At the MACE-MPA-0 (machine-learned potential) level, Cl_S (site 4 of 5) in Cd₂Zn₅S₅Se₂ (space group R3m) (substitution level 1/15) shows a substitution energy of -0.10 eV. According to PET-OMat-S (machine-learned potential), Cd_Ga in Ti₃Zn₂Ga (space group C2/m) (substitution level 1/6) has a substitution energy of 1.26 eV. According to r²SCAN+D3(BJ), Zn_Ga in TlGaF₆ (space group R-3) (substitution level 1/4) has a substitution energy of 4.45 eV. According to SevenNet-0 (machine-learned potential), Bi_Te in K₂TeBr₄I₂ (space group I4/m) (substitution level 1/4) has a substitution energy of -1.06 eV. According to r²SCAN+SOC, Pb_Bi in La₆Bi₂AsTe₃ (space group P-1) (substitution level 1/6) (remark: doubtful: it includes the strain energy of another functional's geometry) has a substitution energy of 0.63 eV. At the PET-OMat-S+D3(BJ) (machine-learned potential) level, Pb substituting for Al (site 2 of 5) in Al5B2P2As5 (space group R3m) (1 in 15) shows a substitution energy of 2.24 eV. According to DFT-HSE06, Zn_Ti in α-titanium (space group P6₃/mmc) (substitution level 1/36) has a substitution energy of -0.15 eV. According to DFT-HSE06, Al_Mg in MgYIn (space group P31m) (substitution level 1/9) has a substitution energy of 0.28 eV. According to PET-OMAD-S (machine-learned potential), Cd_Tl in RbTlIn₂I₄ (space group P2/m) (substitution level 1/4) has a substitution energy of 1.23 eV. At the DFT-PBEsol level, Fe substituting for Al in Y3AlO (space group R-3m) (1 in 7) shows a substitution energy of 1.82 eV. At the DFT-PBEsol level, Ag_Bi in Au₅CuBi (space group P4/mmm) (substitution level 1/4) (remark: doubtful) shows a substitution energy of 0.34 eV. At the DFT-r2SCAN level, Ga_Zn in ScAuZnIn (space group F-43m) (substitution level 1/8) shows a substitution energy of 0.23 eV. At the N12 level, Ga substituting for Zn (site 2 of 3) in ScHf2Zn9 (space group C2/m) (1 in 27) (remark: doubtful: it includes the strain energy of another functional's geometry) shows a substitution energy of -0.31 eV. According to PET-OMat-S (machine-learned potential), Ge_Ti in Ti₃AlC (space group Pm-3m) (substitution level 1/24) has a substitution energy of 2.90 eV. At the MACE-MPA-0+D3(BJ) (machine-learned potential) level, Bi_Sr (8-fold site) in strontium orthogermanate (Sr₂GeO₄) (space group P2₁/c) (substitution level 1/8) shows a substitution energy of 5.20 eV. According to DFT-PBEsol, Ti_Pt in a sheet of platinum ditelluride (PtTe₂) (substitution level 1/12) (remark: doubtful) has a substitution energy of -0.44 eV. At the DFT-r2SCAN level, W_Sc (10-fold site) in Sc₃Pd₂ (space group R-3) (substitution level 1/18) shows a substitution energy of 2.73 eV. According to PET-MAD-S 1.6 (machine-learned potential), Al substituting for Sn (site 1 of 3) in Ba2CuZn3Sn4 (space group C222) (1 in 12) has a substitution energy of 0.37 eV. According to DFT-HSE06, Hf substituting for Sr in SrAl4O7 (space group C2/c) (1 in 4) has a substitution energy of 5.48 eV. At the PET-OMAD-S (machine-learned potential) level, Ca_Ba (9-fold site) in Ba₃SrPt₂O₉ (space group P-3m1) (substitution level 1/6) shows a substitution energy of 0.70 eV. At the DFT-HSE06 level, Co_Pt in PtNi₃CuAl₃ (space group P4mm) (substitution level 1/4) (remark: doubtful: it includes the strain energy of another functional's geometry) shows a substitution energy of 2.00 eV. According to r²SCAN+D3(BJ), Cl_Se (3-fold site) in LaCuSe₂ (space group P2₁/c) (substitution level 1/16) (remark: doubtful: it includes the strain energy of another functional's geometry) has a substitution energy of 0.44 eV. At the r²SCAN+D3(BJ)-ATM level, N_O (site 8 of 8) in MgZn₃W₄O₁₆ (space group P2) (substitution level 1/32) shows a substitution energy of 4.92 eV. According to DFT-HSE06, Bi_Sn (site 2 of 2) in CdSn₃Se₄ (space group P4/mmm) (substitution level 1/12) (remark: doubtful: it includes the strain energy of another functional's geometry) has a substitution energy of 0.59 eV.